DFT results

Within LDA, FeSbS2Te2 in P-6m2 is found to have a total magnetic moment per atom of 0.25 μB/atom.
Within r2SCAN, Ba2GdSbO6 in Fm-3m is found to have a total magnetic moment per atom of 0.70 μB/atom.
hexagonal MoPF in P-6m2 was studied in r2SCAN, where its total magnetic moment per atom equals 0.06 μB/atom.
tetragonal FePt3 intermetallic in P4/mmm (+2.25% biaxial strain in the (001) plane) was studied in PBE, where its total magnetic moment per atom equals 0.00 μB/atom. In experiments on unstrained FePt3 (disordered, Fm-3m), the saturation moment per atom is 1 μB (disordered by plastic deformation, 24.9 at.% Fe).